formula & symmetry & system & method & result & experiment \\
\hline
yttrium gallium niobium oxide (Y7GaNb8O32) & P1, No. 1 & - & r2SCANh & density 5.57 g cm⁻³; formation energy ΔEcp relative to the most competing phases 33 meV/atom & - \\
Mg2CdS3 & Cmc21 & - & r²SCAN & density 3.04 g cm⁻³; formation energy ΔEcp relative to the most competing phases 13 meV/atom; cohesive energy per atom 3.59 eV per atom & - \\
Ta2Cr3Si & Cmcm & no spin & r²SCAN & density 11.11 g cm⁻³; cohesive energy per atom 5.43 eV per atom; DOS(EF) 0.382 per eV per atom & - \\
Bi2Sb2Te3Se3 & R3m & - & r2SCAN+D4 & density 6.81 g cm⁻³; formation energy ΔEcp relative to the most competing phases 2 meV/atom & - \\
Ti2C & Fd-3m & - & r²SCAN & density 4.47 g cm⁻³; cohesive energy per atom 6.41 eV per atom; DOS(EF) 0.376 per eV per atom & - \\
Ti9C2O4 & P-3c1, No. 165 & - & r²SCAN & density 5.06 g cm⁻³; formation energy ΔEcp relative to the most competing phases 66 meV/atom; cohesive energy per atom 6.39 eV per atom; DOS(EF) 0.45 per eV per atom & - \\
Ti7Re(CO3)16 & P-1 & - & r²SCAN & density 2.95 g cm⁻³; formation energy ΔEcp relative to the most competing phases 62 meV/atom; cohesive energy per atom 6.03 eV per atom & - \\
lithium magnesium niobium oxide (LiMgNbO4) & P4_322, No. 95 & - & r²SCAN & density 4.00 g cm⁻³; formation energy ΔEcp relative to the most competing phases 17 meV/atom; cohesive energy per atom 5.85 eV per atom & - \\
titanium gallium silicide (Ti4GaSi7) & I-4m2, No. 119 & - & r²SCAN & density 4.41 g cm⁻³; formation energy ΔEcp relative to the most competing phases -2 meV/atom; cohesive energy per atom 5.07 eV per atom; DOS(EF) 0.26 per eV per atom & - \\
intermetallic PaOs & Pm-3m, No. 221 & - & r²SCAN & density 17.30 g cm⁻³; formation energy ΔEcp relative to the most competing phases 338 meV/atom; cohesive energy per atom 7.40 eV per atom; DOS(EF) 1.48 per eV per atom & - \\
Ba2CuScO4 & P4/mmm & - & r2SCAN+rVV10 & density 5.53 g cm⁻³; formation energy ΔEcp relative to the most competing phases -32 meV/atom; cohesive energy per atom 5.88 eV per atom & - \\
intermetallic CaCu & Pnma, No. 62 & - & r2SCAN+rVV10 & density 3.71 g cm⁻³; cohesive energy per atom 3.26 eV per atom; DOS(EF) 0.481 per eV per atom & density = 3.52 g/cm³ (α, X-ray diffraction) \\
Ni4Zn3Si & P4/mmm & - & r²SCAN & density 8.34 g cm⁻³; formation energy ΔEcp relative to the most competing phases 24 meV/atom; cohesive energy per atom 3.79 eV per atom; DOS(EF) 0.36 per eV per atom & - \\
silver zinc gallium sulfide (AgZnGaS3) & Cm, No. 8 & - & r²SCAN & density 4.49 g cm⁻³; formation energy ΔEcp relative to the most competing phases 22 meV/atom; cohesive energy per atom 3.39 eV per atom & - \\
indium titanium oxide (In2Ti2O7) & Fd-3m, No. 227 & - & r²SCAN & density 5.91 g cm⁻³; formation energy ΔEcp relative to the most competing phases 111 meV/atom; cohesive energy per atom 5.64 eV per atom & - \\
intermetallic NiPt7 & Fm-3m, No. 225 & - & r²SCAN & density 19.90 g cm⁻³; cohesive energy per atom 5.60 eV per atom & - \\
praseodymium nickel antimonide (PrNi3Sb2) & C2/m, No. 12 & - & r²SCAN & density 8.57 g cm⁻³; formation energy ΔEcp relative to the most competing phases 29 meV/atom; DOS(EF) 0.61 per eV per atom & - \\
hafnium manganese germanide (Hf24MnGe15) & Imm2, No. 44 & - & r²SCAN & density 12.00 g cm⁻³; formation energy ΔEcp relative to the most competing phases 33 meV/atom; cohesive energy per atom 6.06 eV per atom; DOS(EF) 0.61 per eV per atom & - \\
CaSbF5 & Cc, No. 9 & - & r²SCAN & density 3.67 g cm⁻³; formation energy ΔEcp relative to the most competing phases 61 meV/atom; cohesive energy per atom 4.44 eV per atom & - \\
Y10C3Sb4 & I4/mmm, No. 139 & - & r²SCAN & density 5.71 g cm⁻³; formation energy ΔEcp relative to the most competing phases 41 meV/atom; cohesive energy per atom 5.23 eV per atom; DOS(EF) 0.62 per eV per atom & - \\
praseodymium silicide (Pr3Si2) & P4/mbm, No. 127 & - & r²SCAN & density 5.84 g cm⁻³; formation energy ΔEcp relative to the most competing phases 0 meV/atom; DOS(EF) 0.70 per eV per atom & density = 6.044 g/cm³ (X-ray) \\
ordered Mg0.8Hg0.2 & I4/m, No. 87 & - & r²SCAN & density 4.63 g cm⁻³; cohesive energy per atom 1.55 eV per atom; DOS(EF) 0.35 per eV per atom & - \\
La3Pd4Ga7 & C2/m & - & r²SCAN & density 8.02 g cm⁻³; formation energy ΔEcp relative to the most competing phases 61 meV/atom; cohesive energy per atom 4.23 eV per atom; DOS(EF) 0.45 per eV per atom & - \\
pyrargyrite Ag3SbS3 & - & - & r²SCAN & density 5.63 g cm⁻³; formation energy ΔEcp relative to the most competing phases 9 meV/atom; cohesive energy per atom 3.07 eV per atom & density = 5.85 g/cm³ (pyrargyrite, 298 K) \\
intermetallic Ti4Rh3 & I4/mmm, No. 139 & - & r²SCAN & density 7.92 g cm⁻³; formation energy ΔEcp relative to the most competing phases 26 meV/atom; cohesive energy per atom 5.73 eV per atom; DOS(EF) 0.98 per eV per atom & - \\
AgZn2InS4 & I-4 & - & r2SCAN+rVV10 & density 4.63 g cm⁻³; formation energy ΔEcp relative to the most competing phases 11 meV/atom; cohesive energy per atom 3.44 eV per atom & - \\
yttrium bismuth telluride (YBiTe3) & R3m, No. 160 & - & r2SCAN+D4 & density 6.48 g cm⁻³; formation energy ΔEcp relative to the most competing phases 27 meV/atom & YBiTe3 (Bi2Te2S type, R-3m): density = 6.78 g/cm³ (directly measured density) \\
Ca3PtV12O32 & P1 & - & HSE & density 3.78 g cm⁻³; formation energy ΔEcp relative to the most competing phases 47 meV/atom & - \\
lutetium molybdenum oxide (LuMoO4) & P2/c, No. 13 & spin polarisation off & r²SCAN & density 7.97 g cm⁻³; cohesive energy per atom 6.40 eV per atom; DOS(EF) 0.452 per eV per atom & - \\
Sc5SiTe5 & C2/m, No. 12 & - & r2SCAN+rVV10 & density 5.14 g cm⁻³; formation energy ΔEcp relative to the most competing phases 33 meV/atom; cohesive energy per atom 4.80 eV per atom; DOS(EF) 0.27 per eV per atom & - \\
CoNiB & Fmmm & - & r2SCAN+rVV10 & density 8.34 g cm⁻³; formation energy ΔEcp relative to the most competing phases 19 meV/atom; cohesive energy per atom 5.63 eV per atom; DOS(EF) 0.54 per eV per atom & - \\
Ruddlesden-Popper Ba2SnO4 & - & - & r²SCAN & density 6.59 g cm⁻³; formation energy ΔEcp relative to the most competing phases -31 meV/atom; cohesive energy per atom 5.26 eV per atom & Ba2SnO4 (I4/mmm): density = 6.4 g/cm³ (nanostructure, experimental, nanocrystalline powder, hydrostatic in toluene) \\